Computed values

a single Cl-for-O substitution in a low-density model of amorphous InGaZnO₄ at 5.24 g/cm³ was studied in HSE06 (relaxed in HSE06) (remark: a learned potential made the glass; not checked against measurements), where its site-to-site spread (1σ) in the reaction energy of filling V_O from ½Cl₂ (empty q = 0, filled q = +1, EF at the CBM) equals 0.49 eV and its site-to-site spread (1σ) in the reaction energy of filling V_O from ½Cl₂ (empty q = +2, filled q = +1, EF at the CBM) equals 0.52 eV.